| crystal | space group | system | functional | magnetic moment of Co at the transition state [μ_B] |
|---|---|---|---|---|
| cubic RhAl (rhodium aluminide) | Pm3̄m, #221 | cobalt diffusing by the vacancy mechanism, substituting for Rh, as a complex with a vacant Rh site | optB86b-vdW on r2SCAN geometries | 0 |